Simulation summary

aqueous [TiO(C9H6NO)(OH)3]²⁻, distorted octahedral, singlet, ligand bound by 1 phenolic O and 1 ring N; ligand, in any protonation state: 8-hydroxyquinolinate by B3LYP-D4/C-PCM with no outer waters → O-H bond length of the most positive H 0.967 Å, zero-point energy 445.6 kJ/mol, coordination number of Ti 6
α-cristobalite SiO₂(101) bearing 4.9 F per nm², subsequently dosed with 0.6 HF per nm², recoil ejection of SiF(OH) from the surface, kick along the outward normal to the group SiF(OH) as a whole, which has 2 Si-O bonds to the surface and whose Si lies 1.47 Å below the highest atom, 1.63 nm² cell at 0 K by DFT-r2SCAN → mean length of its Si-O bonds to the surface (before the kick) 1.61 Å, Si-O bond length within the group (before the kick) 1.61 Å, Si-F bond length within the group (before the kick) 1.59 Å, O-H bond length within the group (before the kick) 0.96 Å, total Bader charge of the group (before the kick) 1.63 e, Bader charge of the kicked Si (before the kick) 3.24 e
Si(100)-2×1 fully covered by H-Si-Si-H dimers, one impact of a neutral 25 eV Kr atom, incident along the normal, aimed at a point 0.1 Å from the highest Si atom, on a line that passes 0.58 Å from H 1.4 Å above the top and 0.10 Å from Si at the top, slab at 0 K by RPBE on r2SCAN geometries (remark: not checked against measurements; not converged with the k-mesh; one trajectory, not a mean) → lasting energy change (of the relaxed slab and whatever left it, at rest, over the untouched slab and the free projectile) 7.54 eV
single Br atom on free-standing graphene, V6 pore, 6 rim C–H terminations (one H per rim atom) by rev-vdW-DF2 on r2SCAN+rVV10 geometries (remark: r2SCAN+rVV10 missed the one such barrier measured; the atom probably desorbs more easily than it passes; partly strain, at r2SCAN+rVV10's lattice constant) → barrier to pass through the sheet from where it lands 2.26 eV
amorphous In-Ga oxide (In:Ga = 1:2), Ga atom (bonded to 5 O; 3.86 Å from the defect) at an O vacancy (charge 0; the missing O was bonded to 3 Ga; nearest metals Ga at 1.5 Å, In at 2.2 Å, Ga at 2.8 Å, Ga at 2.9 Å and Ga at 3.4 Å) by DFT-r2SCAN (remark: such values missed their lab check; a learned potential made the glass) → quadrupole coupling C_Q of ⁷¹Ga 12.9 MHz, field-gradient asymmetry η 0.13
dissociation of SiBr₂Cl* into SiBrCl* and Br* on the Si-terminated HfSi(210) surface (lattice parameters b < c < a) by harmonic transition-state theory on optB88-vdW//rev-vdW-DF2 (remark: the same calculation in rev-vdW-DF2 missed its lab check on barriers) → log10 of the forward rate constant in s⁻¹ (200 °C) 12.1, log10 of the forward rate constant in s⁻¹ (300 °C) 12.2, log10 of the forward rate constant in s⁻¹ (400 °C) 12.2, log10 of the backward rate constant in s⁻¹ (300 °C, per site at unit coverages) 9.0
alpha-alumina (#167), Ga-H pair (Ga_{Al}–Hᵢ), net spin 1 μB at charge 0 and 0 μB at charge -1 by DFT-r2SCAN (remark: one charge is never the lowest (negative U); such barriers missed their lab check, and real ones can be far lower) → classical capture barrier from the configuration-coordinate curves (electron capture at charge 0) 0.17 eV, Marcus capture barrier (electron capture at charge 0) 0.19 eV, classical capture barrier from the configuration-coordinate curves (hole capture at charge -1) 0.62 eV, Marcus capture barrier (hole capture at charge -1) 0.33 eV
rock salt Zn0.67Mg0.33O with Sc on 8.33% of the cation sites and compensating vacancies on 4.17% of the cation sites, stress-free, one quasi-random Zn26Mg16Sc4O48 cell by r2SCAN+rVV10 (remark: the same calculation in HSE06 missed its lab check) → calculated band gap (counting any defect levels) 2.65 eV
zircon-type hafnium silicate, N-Si pair (N_{O}–Si_{Hf}), in its lowest form at each charge by DFT-HSE06 (remark: the supercell may bias an open shell's anisotropy; not checked against measurements) → transition level above the valence band top at a hydrostatic volume change of -1.5% (0/-1) 2.610 eV, transition level above the valence band top at -2% biaxial strain in the (001) plane (0/-1) 2.775 eV, transition level above the valence band top at -1% strain under uniaxial stress along [100] in the most favourable orientation (0/-1) 2.542 eV
Mg occupying the Al site at the (211) twin boundary in θ-CuAl₂, 1.36 solute atoms per nm² by r2SCAN + Landauer transport (remark: this method missed its lab check on pure metals' clean boundaries; may include another fault beside the boundary; may not be converged) → specific resistance added to the clean boundary's 0.055 fΩ m², specific resistance 0.969 fΩ m², mean electron reflection probability 48.0 %, Landauer conductance per area 0.4951 ×10¹⁵ S/m²
(Hf, C)-codoped rock-salt Al₀.₇₅Sc₀.₂₅N with 4.17% of the cations replaced by Hf and 4.17% of the anions by C, stress-free, one quasi-random Al34Sc12Hf2C2N46 cell by r2SCAN+rVV10 → mean Bader charge of Al 2.52 e, mean Bader charge of Sc 1.88 e, mean Bader charge of Hf 2.34 e, mean Bader charge of N -2.34 e, mean Bader charge of C -2.62 e
C_i near the a-Al₂O₃/a-InGaZn₄O₇ interface, 1.8 Å into the amorphous InGaZn4O7 from interface 1, bonded to 3 O at charge +4, bonded to 1 O + 2 Zn at charge 0 by TASK (remark: one site in one model; a metastable level in HSE06; the glass itself may hold the carrier; the same calculation in HSE06 missed its lab check) → transition level above valence band of amorphous InGaZn4O7 (+1/0) 2.24 eV
the (10-11)[1-210] symmetric tilt grain boundary in hcp Ru, pulled along its normal at 0 K with the lateral lattice held, 28-site bicrystal 2.7 Å across at its narrowest with boundaries 14 Å apart, 450 eV cutoff, strain counted from the clean bicrystal's length by DFT-r2SCAN (remark: not fully relaxed) → radius of the largest void, to the nearest nucleus (at 15% strain) 2.6 Å, largest lateral slip between neighbouring atoms (at 15% strain) 1.0 Å
In₂O₃ (amorphous), O atom (bonded to 4 In; 2.88 Å from the defect) at an O vacancy (charge +2; the missing O was bonded to 3 In; nearest metals In at 2.1 Å, In at 2.2 Å, In at 2.4 Å, In at 2.8 Å and In at 3.3 Å) by HSE06 on r2SCAN geometries (remark: such values missed their lab check; a learned potential made the glass) → quadrupole coupling C_Q of ¹⁷O 2.80 MHz
the W adatom on Si/W-terminated C11b WSi2(103), ideal cut by RPBE (remark: the same calculation in r2SCAN missed its lab check on pure metals' adatoms; its lowest form is W on Si's site plus Si adatom; a lower path may exist; may not be converged with the cell's size; this ideal face wouldn't be stable in equilibrium) → migration barrier (across [010]) 1.59 eV, activation energy of diffusion, formation plus migration (across [010], stoichiometric crystal at 300 °C) 3.16 eV, saddle-point energy relative to the unreconstructed defect (across [010]) 1.26 eV
zinc-blende GaAs (F-43m), interstitial Ti, charge +2, spin 1, about C3v symmetry, nucleus: Ga with 4 As at 2.36 to 2.53 Å and 1 Ti at 2.71 Å, 2.71 Å from the atom with the most spin by DFT-HSE06 → net spin on the atom (in its Voronoi cell) 0.021 electrons, net s spin on the atom (in its PAW sphere) -0.001 electrons, net p spin on the atom (in its PAW sphere) 0.006 electrons, net d spin on the atom (in its PAW sphere) 0.002 electrons